With PBE+D3(BJ), we obtain for t-Te (+2% (0001) biaxial strain, out-of-plane dimension fixed) a softest optical mode frequency at q = 0 (negative if unstable) of 80.28 cm^-1.
With PBEsol, we obtain for SnZn4S5 (space group I-4m2) a calculated minimum direct band gap of 1.325 eV.